Calculated properties

Crystal	Symmetry	System	Method	Remark	Result
triclinic NbV₃O₁₀	#1	-	LC-ωPBE	doubtful: it includes the strain energy of another functional's geometry	enthalpy of mixing ΔH_mix from the C2/m end members Nb₂O₅ and V₂O₅ 37.21 meV/atom
orthorhombic Mg₆Sn₅Bi	#71	(001) surface, 14.5 Å thick	r2SCAN	doubtful: the cells may differ in a second way, such as a distortion that only some of them made, so their differences needn't come from the stated change	density of electronic states g(E) within roughly 0.2 eV on either side of the Fermi level 0.394 states/eV per atom
hexagonal Ti₅Co	#194	neutral Co vacancy (V(Co)), cell size N_atoms = 36	LDA	doubtful: the average over energy may be far from the value at the Fermi level itself, and can even change the other way	density of electronic states g(E) within roughly 0.4 eV on either side of the Fermi level 1.281 states/eV per atom
trigonal Y₃Ag₂Al	#164	(10-10) surface, 13.1 Å thick	r2SCAN+SOC	-	density of electronic states g(E) within roughly 0.2 eV on either side of the Fermi level 0.786 states/eV per atom
trigonal Ti₂MnTe₆	#164	neutral Ti-on-Mn antisite defect (Ti(Mn)), 36-site supercell, all Δμ = 0 relative to the elemental phases	rVV10	-	formation energy E_f -1.22 eV
orthorhombic RaAg₂SnS₄	#23	(010) surface, 3.6 Å thick	HSE06	-	calculated minimum direct band gap 3.041 eV
trigonal PtCu₂Al₂	#156	(11-20) surface, 8.1 Å thick	r2SCAN	-	density of electronic states g(E) within roughly 0.2 eV on either side of the Fermi level 0.409 states/eV per atom
tetragonal V₃Mo₂Ru	#123	(110) surface, 6.4 Å thick	HSE06	-	calculated bandgap 0.00 eV
CsGaSe2	C2/c	Si substituting for Ga, 1 in 8	PET-OMat-S (machine-learned potential)	-	substitution energy 0.82 eV
orthorhombic Sc₃Cu	#62	(100) surface, 9.2 Å thick	HISS	-	calculated bandgap 0.00 eV
Ta5C2N3	Cm	Nb substituting for Ta (site 5 of 5), 1 in 15	r2SCAN+SOC	doubtful: it includes the strain energy of another functional's geometry	substitution energy 0.04 eV
trigonal Pt₂PdTe₆	#162	-	r2SCAN	-	density of electronic states g(E) within roughly 0.4 eV on either side of the Fermi level 0.364 states/eV per atom
tetragonal K₂NiF₄	#139	(001) surface, 6.5 Å thick	LDA+U+SOC	not the ground state	magnetic moment 0.29 μB per atom
rhombohedral RhCo₃Pt	#160	(11-20) surface, 5.2 Å thick	r2SCAN	-	density of electronic states g(E) within roughly 0.2 eV on either side of the Fermi level 0.854 states/eV per atom; degree of spin polarisation around EF -51.19 %; maximum local spin moment 2.153 μB
rhombohedral RbEuO₂	#166	neutral Rb vacancy (V(Rb)), cell size N_atoms = 28	r2SCAN	-	density of electronic states g(E) within roughly 0.4 eV on either side of the Fermi level 0.378 states/eV per atom; degree of spin polarisation around EF 100 %; net spin magnetization integrated over the cell 41 μB; maximum local spin moment 5.900 μB
tetragonal NbFeRh₆	#123	neutral Rh vacancy (V(Rh)) (site 2 of 2), cell size N_atoms = 32	r2SCAN	-	average displacement of first-nearest-neighbor atoms away from the defect site -0.026 angstrom; maximum host-atom displacement 0.051 angstrom
orthorhombic Fr₈Pd₄Sb₃As	#44	-	r2SCAN	-	density of electronic states g(E) within roughly 0.4 eV on either side of the Fermi level 0.608 states/eV per atom; enthalpy of mixing ΔH_mix from the Amm2 end members Fr₂PdAs and Fr₂PdSb 6.774 meV/atom
monoclinic BaCa₂La₃Ge₃Sn₃	#5	-	HSE03	-	calculated bandgap 0.00 eV
trigonal ScPbIO₆	#149	-	HSE06	-	electron effective mass 0.72 m₀
Sr2IrCu3Ga4	P-4m2	neutral Ga interstitial, 30-atom cell, from the pure elements	r2SCAN	-	formation energy E_f 1.19 eV
La2GeI2	P-3m1	sheet, 3 layers	MACE-MPA-0+D3(BJ) (machine-learned potential)	-	cleavage energy 0.30 J/m²
orthorhombic Zr₃Pt₂PdAlIn₂	#38	-	HSE06	-	volume 18.8 Å³ per atom
hexagonal Ba₃RhC₃N₃	#176	Al on the C site (Al(C)), 1 in every 12 substituted	r2SCAN	doubtful	net spin magnetization integrated over the cell 1 μB
monoclinic ZrNb₃Fe₄P₄	#6	-	HSE06	-	density of electronic states g(E) within roughly 0.4 eV on either side of the Fermi level 0.281 states/eV per atom; enthalpy of mixing ΔH_mix from the Pnma end members ZrFeP and NbFeP -1.188 meV/atom